DFT results

Within r2SCAN+rVV10, K₃GdI₆ [C2] (remark: the magnetic order is undecided) is found to have a net magnetization of 0.70 μB/atom.
CuZr4S8 [F-43m] was studied in DFT-r2SCAN, where its net magnetization equals 0.00 μB/atom.
Mg24Ni7MnO32 [Pm-3m] was studied in r2SCAN+U, where its net magnetization equals 0.05 μB/atom.
FeO [C2/m] was studied in DFT-HSE06, where its net magnetization equals 0.00 μB/atom.
Pb₅Bi₂S₈ [Cmcm] was studied in DFT-r2SCAN, where its net magnetization equals 0.00 μB/atom.
Ba12La7TmTi8Nb8O60 [P3m1] was studied in DFT-r2SCAN (remark: 4f moments left out), where its net magnetization equals 0.00 μB/atom.
Li₃Rh₂Bi₂ [R-3m] was studied in DFT-r2SCAN, where its net magnetization equals 0.00 μB/atom.
Within r2SCAN+rVV10, W₂CuAl₅ [P4/mmm] is found to have a net magnetization of 0.00 μB/atom.
Within vdW-DF3-opt2, Sr₂Sb [R-3m] is found to have a net magnetization of 0.00 μB/atom.
Within DFT-HSE06, La₄Ti₃O₁₂ [R-3] is found to have a net magnetization of 0.00 μB/atom.
FeZr₃₁N₃₂ [Pm-3m] was studied in DFT-r2SCAN (remark: the magnetic order is undecided), where its net magnetization equals 0.00 μB/atom.
Within r2SCAN+U, Ba2FeUO6 [Fm-3m] is found to have a net magnetization of 0.60 μB/atom.
Ag₂PbGeS₄ [Ama2] was studied in DFT-HSE06, where its net magnetization equals 0.00 μB/atom.
Within r2SCAN+U, SrMg₂₄Zn₄Ni₃O₃₂ [I4/mmm] (remark: the magnetic order is undecided) is found to have a net magnetization of 0.03 μB/atom.
Within HSE06+D3, CsNdCdTe₃ [Cmcm] (remark: 4f moments left out) is found to have a net magnetization of 0.00 μB/atom.
Within r2SCAN+rVV10, chalcopyrite LiInTe₂ [I-42d] is found to have a net magnetization of 0.00 μB/atom.
NiIn₇V₈O₃₂ [C2/m] was studied in DFT-HSE06 (remark: the magnetic order is undecided), where its net magnetization equals 0.02 μB/atom.
RbKO [R-3m] was studied in vdW-DF3-opt2, where its net magnetization equals 0.00 μB/atom.
Within DFT-HSE06, Sr₈Ca₁₅ScSb₁₆ [Cm] is found to have a net magnetization of 0.03 μB/atom.
GdZnGe [P6₃/mmc] was studied in r2SCAN+rVV10, where its net magnetization equals 0.00 μB/atom.
Within DFT-r2SCAN, Co₃Ru₄ [R-3m] (remark: the magnetic order is undecided) is found to have a net magnetization of 0.17 μB/atom.
Within DFT-r2SCAN, η-Ti₃N₂ is found to have a net magnetization of 0.00 μB/atom.
Within DFT (LDA), La₄CoIn [F-43m] is found to have a net magnetization of 0.00 μB/atom.
MnPO4 [Pnma] was studied in r2SCAN+U, where its net magnetization equals 0.00 μB/atom.